Computed values

- amorphous In-Ga-Zn oxide (In:Ga:Zn = 2:1:3), Zn atom (bonded to 4 O; 2.48 Å from the defect) at interstitial H (charge -1; as a hydroxyl; nearest metals Zn at 2.5 Å, Zn at 2.6 Å, In at 2.8 Å, Ga at 3.0 Å and In at 3.2 Å): r²SCAN (remark: not checked against measurements; a learned potential made the glass; it may ionize in a larger cell; metals trap two of the electrons, and in HSE06 such forms are almost never as stable as charge +1; includes a lasting rearrangement of the glass; without the cell's charged background, about 0.2 eV higher per unit of positive charge; with the core hole its sign may differ) Zn 1s XPS binding energy shift (initial-state approximation) referenced to the mean of all Zn sites in the defect-free film -0.17 eV, initial-state Zn 1s core-level binding energy shift relative to the same atom in the defect-free structure 0.14 eV
- a-Ga-Zn-O (cation ratio Ga:Zn = 1:2), Zn atom (bonded to 3 O; to 4 O without the defect; 1.86 Å from the defect) at an O vacancy (charge 0; the missing O was bonded to 1 Ga and 3 Zn; nearest metals Zn at 1.7 Å, Zn at 1.8 Å, Zn at 1.9 Å, Ga at 3.0 Å and Zn at 3.2 Å): r²SCAN (remark: not checked against measurements; a learned potential made the glass; includes a lasting rearrangement of the glass; with the core hole its sign may differ) Zn 1s XPS binding energy shift (initial-state approximation) referenced to the mean of all Zn sites in the defect-free film 0.17 eV, initial-state Zn 1s core-level binding energy shift relative to the same atom in the defect-free structure 0.53 eV
- a-In-Zn-O (cation ratio In:Zn = 1:5), Zn atom (bonded to 4 O; 3.52 Å from the defect) at an O vacancy with one H 2.7 Å away (charge -1; as H on metal; the missing O was bonded to 4 Zn; the metals nearest to the vacant site are Zn at 1.6 Å, Zn at 1.7 Å, Zn at 1.7 Å, Zn at 2.8 Å and Zn at 3.1 Å): r²SCAN (remark: not checked against measurements; a learned potential made the glass; metals trap two of the electrons, and in HSE06 such forms are almost never as stable as charge +1; without the cell's charged background, about 0.2 eV higher per unit of positive charge; with the core hole its sign may differ) Zn 1s XPS binding energy shift (initial-state approximation) referenced to the mean of all Zn sites in the defect-free film -0.08 eV, initial-state Zn 1s core-level binding energy shift relative to the same atom in the defect-free structure -0.09 eV
- a-In-Zn-O (cation ratio In:Zn = 1:3), Zn atom (bonded to 5 O; 3.62 Å from the defect) at an O vacancy (charge +2; the missing O was bonded to 1 In and 3 Zn; nearest metals Zn at 2.3 Å, In at 2.3 Å, Zn at 2.6 Å, Zn at 2.7 Å and Zn at 2.7 Å): r²SCAN (remark: not checked against measurements; a learned potential made the glass; without the cell's charged background, about 0.2 eV higher per unit of positive charge; with the core hole its sign may differ) Zn 1s XPS binding energy shift (initial-state approximation) referenced to the mean of all Zn sites in the defect-free film 0.16 eV, initial-state Zn 1s core-level binding energy shift relative to the same atom in the defect-free structure -0.06 eV